First-principles data

formula & space group & functional & remark & result \\
\hline
Ti$_3$Co$_4$Be$_7$Si & Fm$\bar{3}$m & r²SCAN & - & energy above competing phases -1 meV/atom; states at Fermi level 0.36 per eV per atom \\
SnNbO$_3$F & P2$_1$/c & r²SCAN+rVV10 & - & energy above competing phases 2 meV/atom \\
W$_4$Mo$_3$As$_{14}$Te$_{14}$ & P3 & optB86b-vdW & with spin-orbit coupling & energy above competing phases 54 meV/atom \\
KCa$_2$Au$_4$ & I4/mmm & r²SCAN & with spin-orbit coupling & energy above competing phases 64 meV/atom \\
Hg$_3$Nb$_{13}$N$_{12}$ & P$\bar{6}$m2 & r²SCAN & - & energy above competing phases 72 meV/atom; states at Fermi level 0.23 per eV per atom \\
PbLaRhTiO$_6$ & Pc & r²SCAN & with spin-orbit coupling & energy above competing phases 41 meV/atom \\
HgTiO3 & P21/c & r²SCAN & - & energy above competing phases 57 meV/atom \\
LiSbO$_3$ & R3c & r²SCAN+rVV10 & - & energy above competing phases 15 meV/atom \\
Pt$_2$GeAsSe$_2$ & P2$_1$ & r²SCAN & with spin-orbit coupling & energy above competing phases 57 meV/atom \\
W24Mo3TcGeAs & P4mm & r²SCAN & - & energy above competing phases 37 meV/atom; states at Fermi level 0.41 per eV per atom \\
CsPr$_5$Ru$_9$Ir$_3$Si$_{10}$Sb$_2$ & Pmm2 & r²SCAN & - & energy above competing phases 38 meV/atom; states at Fermi level 0.45 per eV per atom \\
Lu3TaV7SiO24 & P1 & HSE & - & energy above competing phases 101 meV/atom \\